LaBiNi$_2$O$_6$ (space group R3), double counting: following, kelvin: 600
functional: PBEsol+DMFT at 600 K
magnetic-ion contribution to the states at the poorer edge of the DMFT gap (0 if there is no gap or a wide band sets it): 4 %

LaVN$_3$ (space group P4mm)
functional: a learned potential, on a structure that the potential relaxed and DFT didn't
mean atomic volume of the structure optimised with a machine-learned potential and not with DFT: 12.51 A^3/atom
MLFF formation energy E$_{form}$ of the MLFF-optimised structure without DFT re-optimisation: -0.908 eV per atom
energy relative to competing phases from a machine-learning potential, on a geometry optimized with the potential but not with DFT: 259 meV per atom

Cr$_3$BO$_6$ (space group Pnma)
functional: r²SCAN+U
shear modulus of elasticity: 123.3 GPa
Young's modulus: 311 GPa

CsCu$_3$NiF$_{12}$ (space group R$\bar{3}$m)
functional: r2SCAN
calculated E$_{gap}$: 0.00 eV

MnF3 (space group P312), element: Mn
functional: PBEsol+U+V
average linear-response Hubbard U: 5.76 eV
linear-response inter-site V averaged over the ligands: 0.72 eV
d character of the VBM (PBEsol+U+V): 44 %

Li$_2$CaF$_4$ (space group Cmcm)
functional: r2SCAN
mass density: 3.01 g/cm³
cohesion energy: 4.81 eV per atom

Tl$_4$PtS$_2$Cl$_2$ (space group Pbam)
functional: r2SCAN
incompressibility: 35 GPa

CuNbW2S6 (space group Amm2)
functional: PBE
calculated minimum vertical gap between the valence and conduction bands: 1.26 eV

Sr$_3$TeO$_6$ (space group P2$_1$/c)
functional: PBE
mass density: 5.27 g/cm³
decomposition energy (negative if stable): -154 meV per atom
cohesion energy: 4.91 eV per atom

α-ZrSi (space group Pnma)
functional: PBE
shear modulus of elasticity: 93.3 GPa
Young's modulus: 230 GPa

CaLaCuO$_4$ (space group I4mm), no spin
functional: r2SCAN
mean atomic volume: 12.5 A^3/atom

Ca(HF2)2 (space group I-42d)
functional: PBE
mass density: 2.45 g/cm³
decomposition energy (negative if stable): 54 meV per atom
cohesion energy: 4.15 eV per atom
experimental value: Ca(HF2)2 (phase not stated): density = 2.613 g/cm³

SrMn4O8 (space group I4/m)
functional: r²SCAN+U
mean atomic volume: 10.7 A^3/atom

BaPbLaFeO6 (space group P-1)
functional: r²SCAN+U
calculated E$_{gap}$: 1.54 eV

Nb$_4$C$_2$Te$_3$ (space group P$\bar{6}$m2)
functional: PBE
mass density: 7.23 g/cm³
cohesion energy: 6.09 eV per atom
electronic DOS g(E$_F$): 0.85 per eV per atom

AsOCl$_3$ (space group Pnma)
functional: r²SCAN+D4
magnitude of the lattice energy: 58.3 kJ/mol

VMo$_2$O$_6$ (space group P4$_2$/mnm)
functional: r2SCAN
heat of formation: -2.27 eV per atom

Pb$_4$GdTe$_5$ (space group C2/m)
functional: r²SCAN+rVV10
mass density: 7.95 g/cm³
decomposition energy (negative if stable): 82 meV per atom
cohesion energy: 3.59 eV per atom
electronic DOS g(E$_F$): 0.61 per eV per atom

Na$_2$As$_2$Se$_3$S (space group P1)
functional: r2SCAN
heat of formation: -0.65 eV per atom

PtGeTe (space group P213)
functional: r2SCAN
mass density: 10.52 g/cm³
decomposition energy (negative if stable): 29 meV per atom
cohesion energy: 4.42 eV per atom

MnTcCl$_6$ (space group P312)
functional: r2SCAN
magnetic polarization (J = μ_0M) from r2SCAN: 0.00 T

CaFeO$_2$Br (space group C2/m)
functional: r²SCAN+U
magnetic moment: 0.00 Bohr magnetons per atom

AsS3 (space group P6)
functional: HSE06
calculated minimum vertical gap between the valence and conduction bands: 2.47 eV

LiBC (space group P$\bar{6}$m2)
functional: PBE
magnetic moment: 0.00 Bohr magnetons per atom